PET-OMat-S (machine-learned potential) run on ordered Ge0.5Si2Sn0.5C2 in No. 82 finished: GH = 118.9 GPa, E_VRH = 283.3 GPa, elastic constant C11 = 282.7 GPa, elastic constant C12 = 74.71 GPa, elastic constant C13 = 98.17 GPa, elastic constant C33 = 268.5 GPa